According to r²SCAN, Li3MoO3Cl3 (R3, No. 146) has an E_f of -2.0 eV per atom.
At the DFT-LDA level, TiCoCuIr (F-43m, No. 216) shows an E_f of -0.2 eV per atom.